Sc2GeSb2Se7 (P-3m1), +1.5% biaxial strain in the (0001) plane / DFT-LDA (remark: doubtful) / m_h* (harmonic average over directions) 0.778 m_e